Compound	Space group	Case	Method	Remark	Result
HfRuSi	P-62m	r2SCAN structure	HSE06 hybrid DFT	-	Sharvin conductance per unit area through the (0001) plane 0.796 ×10¹⁵ S/m²; Sharvin conductance per unit area through the (10-10) plane 0.191 ×10¹⁵ S/m²; Sharvin conductance per unit area through the (11-20) plane 0.189 ×10¹⁵ S/m²; Sharvin conductance per unit area through the (10-11) plane 0.693 ×10¹⁵ S/m²
isolated neutral He–Br atom pair	-	lowest electronic state found, spin-unrestricted	scalar-relativistic r2SCAN	-	N_α − N_β at R = 1.3 Å 1; N_α − N_β at R = 1.4 Å 1; N_α − N_β at R = 1.5 Å 1; N_α − N_β at R = 1.6 Å 1; N_α − N_β at R = 1.8 Å 1; N_α − N_β at R = 2 Å 1
clean Ru(0001)	-	C atom (bonded to H and 2 C, and to Ru of the surface; C-C 1.44 Å, C-surface Ru 2.59 Å) of intact adsorbed PhSH, coverage 0.99 per nm²	RPBE ΔSCF on r2SCAN+rVV10 geometries	not checked against measurements; at best metastable, as a reacted form is lower	core-level C 1s binding-energy shift (relative to C bonded to H and 2 C in gaseous PhSH, 1.39 and 1.40 Å from its heavy neighbours, after adding the adsorbate-free surface's work function) -0.63 eV
a-InGaZnO4 (low density, 5.53 g/cc)	-	In atom (neighbours O at 2.14, 2.14, 2.17, 2.25, 2.28 and 2.47 Å; nearest metal Zn at 3.02 Å; 5.07 Å from the defect) at an O vacancy (charge +1; the missing O was bonded to 1 In and 2 Ga; nearest metals Ga at 1.7 Å, In at 2.2 Å, Ga at 2.5 Å, Zn at 3.0 Å and Ga at 3.5 Å)	HSE06 on r2SCAN geometries	not checked against measurements; a learned potential made the glass; it may ionize in a larger cell; this method's Ga and In couplings were 30 to 70% too small in two measured radicals; the isotropic part lacks core polarization; this form is never the stable one in HSE06	¹¹⁵In isotropic hyperfine coupling constant 47.8 MHz; ¹¹⁵In HFCC (smallest-magnitude principal component) 46.5 MHz; intermediate-magnitude principal value of the ¹¹⁵In hyperfine tensor 46.6 MHz; principal ¹¹⁵In hyperfine coupling constant of greatest magnitude 50.3 MHz
ZnS	F-43m	slip by 1/2[1-10] on (111), in the shuffle set, under 2% tensile biaxial strain in the plane	HSE06 on r2SCAN geometries	not checked against measurements	unstable stacking fault energy γ_usf with relaxation only normal to the slip plane 995 mJ/m²
bare RuAl(110)	-	C atom (bonded to 3 H and N; C-N 1.47 Å; one of 6 alike) of intact adsorbed Ti(NMe2)4, coverage 1.00 per nm²	r2SCAN ΔSCF on r2SCAN+rVV10 geometries	its lab check passed, but had no case like this	binding energy of the C 1s photoemission line (zero at the Fermi level, calibrated using one measured line) 285.42 eV
amorphous Si3N4 with 4.3 NH2 and 4.3 NH per nm²	-	reaction N-H* + Hf(NEtMe)4 → N-Hf(NEtMe)3* + HNEtMe (Hf(NEtMe)4 = tetrakis(ethylmethylamido)hafnium) at a full inhibitor layer of acetic acid (bound by AcOH + NH2* → C2H3O2* + NH3; 4.3 per nm²), less one molecule per cell,, 1.16 nm² cell, gas at 10 Pa	transition-state theory on r2SCAN+rVV10	not checked against measurements; crowded by its periodic images; its edge-sharing tetrahedra may be unusually reactive; one patch of a glass that a learned potential made; the slab has a lower form; with estimated vibrations	Arrhenius activation energy of the surface reaction starting from the adsorbed state at 250 °C 1.27 eV; log10 A (s⁻¹), reaction from the adsorbed state, 250 °C 13.1; lg(k/s⁻¹) for the reaction starting from the adsorbed state, 250 °C 0.9
ZnO	-	Zn-site Ta (Ta_Zn), with the pure elements as reservoirs	HSE06 hybrid DFT	a hybrid suits this metal reservoir poorly; not checked against measurements	ΔH_f (E_F = E_VBM + E_g/2) -3.74 eV; stable charge state q at midgap E_F 3 e; formation energy at the VBM for charge state +3 -7.56 eV
clean Ag(111)	-	ordered monolayer of the carboxylic acid C13H26O2 (R-COOH → RCOO* + ½ H2, R = dodecyl)	BEEF-vdW on rev-vdW-DF2 geometries	not checked against measurements; a small difference, which magnifies errors	energy change per molecule added on taking the packing density from 3.97 to 4.63 per nm² (negative if energy is released) 0.0 eV; energy change per molecule added on taking the packing density from 4.63 to 5.56 per nm² (negative if energy is released) 0.3 eV
gaseous LaBr2	-	name: lanthanum dibromide	B2GP-PLYP-D3(BJ)//ωB97X-D3(BJ)	-	vertical ionization potential 6.01 eV
clean TiN(100) surface	-	reaction MoO2Cl2 → MoO2Cl2* (between the inhibitors) at a full inhibitor layer of butyltrihydroxysilane (bound by Si(nBu)(OH)3 → SiC4H11O3* + ½ H2; 5.6 per nm²), less one molecule per cell,, 1.78 nm² cell	optB88-vdW//r2SCAN+rVV10	not checked against measurements	reaction energy from the separated reactants to the adsorbed products -1.38 eV
amorphous Si36O75H6 cell representing SiO2 with one OH per six silicon atoms	-	one NH3 molecule, at one cell's lowest site, centred 2.4 Å from the nearest atom of the undisturbed glass, closest contact N to H 1.62 Å, at rest	r2SCAN+rVV10	the glass is a bond-switching model	harmonic wavenumber ν̃ of the highest-frequency guest mode in a rigid glass matrix 3580 cm-1; ω_harm of the guest (2nd highest mode, fixed host) 3570 cm-1; 3rd highest harmonic eigenfrequency of the guest with the glass immobilised 3460 cm-1; 4th highest harmonic eigenfrequency of the guest with the glass immobilised 1640 cm-1; 5th highest harmonic eigenfrequency of the guest with the glass immobilised 1620 cm-1; 6th highest harmonic eigenfrequency of the guest with the glass immobilised 1160 cm-1